## TaMo2 in I4/mmm
DFT-r2SCAN results
shear modulus: 116 GPa
elastic modulus (E): 301 GPa

## Zn5BeSe4Br4 in P-42m
HSEsol results
computed energy gap: 3.42 eV